First-principles data

At the r2SCAN+rVV10 with HSE06 band edges level, Zn(0001) on BN(0001) (layered boron nitride structure) shows a barrier height ΦBn of 2.88 eV. According to HSE06, the I-42d ZnSnP2 (101)/I-42d CuGaSe2 (101) interface, coincidence cell 2 (remark: this method missed its lab check) has a VBO (ZnSnP2 relative to CuGaSe2) of 0.12 eV and a CBO (ZnSnP2 relative to CuGaSe2) of 0.47 eV. According to r2SCAN, the interface between VSb2 and AlGaN2 (0001) has an interface energy of 1.54 J m-2. At the r2SCAN level, the interface between TiIr and GaN (0001) shows an interface energy of -0.06 J m-2. According to r2SCAN with HSE06 band edges, the interface between Ru2Si and Si (110), with P segregated at the interface (remark: this method failed its lab check) has a barrier height ΦBn of 0.49 eV and a barrier height ΦBp of 0.63 eV. At the r2SCAN+rVV10 with HSE06 band edges level, the P4/mmm MnPt (001)/Amm2 BaTiO3 (100) interface (remark: this method failed a lab check: a barrier's change between two metals on one substrate) shows a barrier height ΦBn of 0.35 eV and a barrier height ΦBp of 3.17 eV. At the r2SCAN+rVV10 with HSE06 band edges level, the Fd-3m La2Hf2O7 (110)/Fm-3m LaP (100) interface shows a VBO (La2Hf2O7 relative to LaP) of -3.02 eV and a CBO (La2Hf2O7 relative to LaP) of 2.81 eV. At the r2SCAN+rVV10 level, F-43m ZnSe (110) grown on P-3m1 CaMg2N2 (10-11) shows a work of interfacial separation of 0.56 J m-2, a shortest nearest-neighbour distance across the interface of 1.96 angstrom and an interface dipole barrier of 1.47 eV. At the r2SCAN+rVV10 level, P3121 Se (10-10) grown on Pa-3 MgTe2 (100) shows a work of interfacial separation of 0.24 J m-2, a shortest nearest-neighbour distance across the interface of 3.13 angstrom and an interface dipole barrier of 0.06 eV. According to r2SCAN+rVV10 with HSE06 band edges, a bilayer with PbI2 on top of PtSSe (remark: this method failed a lab check: barrier for holes) has a VBO (PtSSe relative to PbI2) of 0.786 eV. At the HSE06 level, H as an interstitial at the interface of Pd(001) on GaN(0001) (1.42×10¹⁴ per cm²) (remark: a lone dopant may differ; an idealized interface; the same calculation in r2SCAN failed its lab check on Si and Ge) shows a ΔE (interstitial in GaN interior minus main interface site) of 2.64 eV, an interfacial interstitial energy relative to the main interface site of 0.00 eV and an E(interstitial in Pd interior) − E(main interface site) of 0.09 eV. According to r2SCAN+rVV10, P4/nmm SnO (001) grown on Fm-3m CdO (100) has a work of interfacial separation of 0.48 J m-2, a shortest nearest-neighbour distance across the interface of 3.20 angstrom and an interface dipole barrier of -0.44 eV.